Re₂MgBa₃O₉ (P3̄m1) / DFT-r2SCAN / formation enthalpy: -2.6 eV per atom